Task: estimate the G0W0@HSE06 result for Mn3 O4 V1 (space group Cmmm, orthorhombic) (start: HSE06).
Answer: Eg (G0W0/HSE06) 2.43 eV, smallest direct QP gap between same-spin bands from one-shot GW on HSE06 2.59 eV, spin splitting of the conduction band edge (HSE06+G0W0) 0.00 eV and energy separation between spin-up and spin-down valence band maxima from one-shot GW on HSE06 0.00 eV

Q: What does G0W0@HSE06 give for Be1 Cu2 O4 (space group Fd-3m, cubic) (start: HSE06)?
A: The Eg (G0W0/HSE06) is 2.50 eV, the smallest direct QP gap between same-spin bands from one-shot GW on HSE06 is 2.80 eV, the spin splitting of the conduction band edge (HSE06+G0W0) is 5.02 eV and the energy separation between spin-up and spin-down valence band maxima from one-shot GW on HSE06 is 0.00 eV.